Simulation summary

Task: estimate the DFT (r2SCAN) result for gallium-site platinum in rhombohedral ZnInGaO₄ (indium gallium zinc oxide) (R3m) (ordered model, neutral, 1 unpaired electron).
Answer: on-site force constant of Pt (softest direction) 13.6 eV/Å², on-site force constant of Pt (intermediate direction) 25.3 eV/Å² and on-site force constant of Pt (stiffest direction) 33.7 eV/Å²